First-principles data

* unsupported (0001) nanosheet of 6 cation layers taken from the wurtzite polymorph of ZnO (P6_3mc), 2×2 lateral cell of 36 Å², positive face decorated with OH⁻ and negative face with H⁺, 3 per face per cell: PBEsol on r²SCAN+rVV10 geometries (remark: not checked against measurements; unsure, as the film's gap is nearly or fully closed in r2SCAN+rVV10; includes the effect of the field from its faces' net charge) excess energy per surface area (mean of both faces, relative to the crystal and free H2O at 0 K) 0.749 J/m², energy relative to the bulk wurtzite (P63mc) phase and free H2O at 0 K 140.9 meV per cation